Simulation summary

| formula | system | theory | remark | EB(Hf 4f7/2) (adsorbate-free surface E_vac = 0, calibrated to one experimental line) [eV] |
|---|---|---|---|---|
| fluorinated monoclinic HfO2(001), with 7.6 bridging F per nm² | surface Hf atom (bonded to 4 O and 2 F, and to Cl of the adsorbate; 0.9 Å below the adsorbate-free surface's top heavy atom) beside reacted HCl (split into Cl (on Hf) and H (on O)), coverage 0.95 per nm² | HSE06 ΔSCF on r2SCAN+rVV10 geometries | its lab check passed, but had no case like this; one of several forms of this termination; the surface is metastable, as it has a lower form; its calibration, in a metal, may not carry over; other products may be lower; less sure for a transition metal in a compound | 23.10 |